Simulation summary

DFT (r2SCAN) run on Mg2LiAg (Fm-3m) finished: formation energy = -0.20 eV atom⁻¹
SevenNet-l3i5 (machine-learned potential) run on Sc2ZnIn (P4/mmm) (remark: without LO-TO splitting) finished: highest phonon wavenumber at q = 0 (without LO–TO splitting) = 167 cm⁻¹